Formula & Symmetry & Case & Theory & Remark & Result & experiment \\
\hline
trigonal BaSrPCl & P3m1, no. 156 & - & LDA (VWN) & - & mean electron mass 0.31 electron masses & - \\
orthorhombic CoCa2O3 & Immm, no. 71 & - & CHGNet 0.3.0 (machine-learned potential) & - & lowest optical phonon at the zone centre (negative if imaginary) 75.19 cm⁻¹ & - \\
tetragonal AuPtNb2 & P4/mmm, no. 123 & - & optB88-vdW & doubtful & density of states within about 0.2 eV of the Fermi level 0.718 states/eV per atom; mean Fermi velocity 4.529 10⁵ m/s & - \\
TiIn & Pmma & - & HSE & - & calculated band gap 0.00 eV & - \\
zinc-blende cadmium(II) selenide & - & (110) biaxial strain, ε∥ = +2.4%, ε⊥ = 0 & HSEsol & - & calculated smallest direct gap 1.164 eV & unstrained CdSe (sphalerite, F-43m): band gap = 1.7 eV (300 K, direct) \\
tetragonal CoMnSrP2 & I-4m2, no. 119 & - & GGA-PBEsol & - & energy of formation -0.92 eV per atom & - \\
Ba2AuP & Fm-3m & - & WC & - & mean electron mass 0.14 electron masses & - \\
trigonal RhMo2S2Se4 & P3m1, no. 156 & - & HSE & - & density of states within about 0.2 eV of the Fermi level 0.160 states/eV per atom & - \\